Computed values

Rb2PdH6 in Fm-3m by PET-OMat-S+D3(BJ) (machine-learned potential) → longitudinal wave speed c_L in a polycrystal 2.866 km s⁻¹, transverse acoustic velocity v_T in polycrystalline form 1.523 km s⁻¹, Θ_D (elastic) 198.8 K